Calculations on tetragonal Sr2BaCd in No. 99 with GGA-PBEsol yield a ΔHf of -0.2 eV per atom.
With r²SCAN, we obtain for orthorhombic MgZr3Pt2AgAl2 in No. 38 a ΔHf of -0.7 eV per atom.
Calculations on BaAgInGa2 in Imm2 with r2SCAN-L (remark: doubtful: it includes the strain energy of another functional's geometry) yield a ΔHf of -0.4 eV per atom.
Calculations on orthorhombic Pd3Ga2B in No. 25 with GGA-PBEsol yield a ΔHf of -0.3 eV per atom.
Calculations on La6Sb2Se3S in C2 with r2SCAN+D4+SOC (remark: doubtful: it includes the strain energy of another functional's geometry) yield a ΔHf of -2.1 eV per atom.
Calculations on hexagonal MoNiAs in No. 189 with HSE (remark: doubtful: it includes the strain energy of another functional's geometry) yield a ΔHf of -0.3 eV per atom.
With HSE, we obtain for cubic LiMgIrSn in No. 216 a ΔHf of -0.5 eV per atom.
With r²SCAN, we obtain for hexagonal Sc3Pt2Sn3 in No. 189 a ΔHf of -1.0 eV per atom.